When BaV₂Sb₂ [P4/mbm] is calculated with r²SCAN, the maximum local moment m_max is 2.08 μB, the magnetization is 0.00 T, the unsigned degree of spin polarisation at EF is 0.00 % and the energy of the lowest non-ferromagnetic order relative to the ferromagnetic state is -78 meV per magnetic atom.
When V₂MoO₄ [Cc] is calculated with r²SCAN+U (remark: the magnetic order is undecided), the maximum local moment m_max is 1.84 μB and the magnetization is 0.00 T.
We ran r²SCAN+U on SrCa₂Cr₂O₇ [Cmcm] and found that its maximum local moment m_max is 1.62 μB, its magnetization is 0.00 T and its energy of the lowest non-ferromagnetic order relative to the ferromagnetic state is -55 meV per magnetic atom.
We ran r²SCAN+U on YFeInO₄ [Cm] and found that its maximum local moment m_max is 3.38 μB, its magnetization is 0.00 T and its energy of the lowest non-ferromagnetic order relative to the ferromagnetic state is -35 meV per magnetic atom.
We ran r²SCAN+rVV10 on Ba₃Mn₂As₂Te₂ [I4/mmm] and found that its maximum local moment m_max is 3.94 μB, its magnetization is 0.00 T and its energy of the lowest non-ferromagnetic order relative to the ferromagnetic state is -445 meV per magnetic atom.
We ran r²SCAN on Fe₄Ni₂Pt [Cmmm] and found that its maximum local moment m_max is 3.19 μB, its magnetization is 1.85 T, its unsigned degree of spin polarisation at EF is 58 % and its energy of the lowest non-ferromagnetic order relative to the ferromagnetic state is 12 meV per magnetic atom.
We ran r²SCAN+rVV10 on MnSnS₂ [C2/c] and found that its maximum local moment m_max is 4.04 μB, its magnetization is 0.00 T and its energy of the lowest non-ferromagnetic order relative to the ferromagnetic state is -157 meV per magnetic atom.
We ran r²SCAN+rVV10 on Bi₂MnSnS₆ [P2₁/c] and found that its maximum local moment m_max is 4.24 μB, its magnetization is 0.00 T and its energy of the lowest non-ferromagnetic order relative to the ferromagnetic state is -16 meV per magnetic atom.
When YNiCoO₄ [P2₁/m] is calculated with r²SCAN+U, the maximum local moment m_max is 1.69 μB, the magnetization is 0.08 T and the energy of the lowest non-ferromagnetic order relative to the ferromagnetic state is -57 meV per magnetic atom.
We ran r²SCAN on Ti2NbV [Imm2] and found that its maximum local moment m_max is 1.93 μB, its magnetization is 0.00 T, its unsigned degree of spin polarisation at EF is 0.00 % and its energy of the lowest non-ferromagnetic order relative to the ferromagnetic state is -110 meV per magnetic atom.
We ran r²SCAN+U on ErNi₂ScO₅ [Pmc2₁] (remark: 4f moments left out) and found that its maximum local moment m_max is 1.64 μB, its magnetization is 0.00 T and its energy of the lowest non-ferromagnetic order relative to the ferromagnetic state is -46 meV per magnetic atom.
When BiInNbTe5 [P-1] is calculated with r²SCAN+rVV10 (remark: the magnetic order is undecided), the maximum local moment m_max is 0.66 μB, the magnetization is 0.04 T, the unsigned degree of spin polarisation at EF is 45 % and the energy of the lowest non-ferromagnetic order relative to the ferromagnetic state is 0.0 meV per magnetic atom.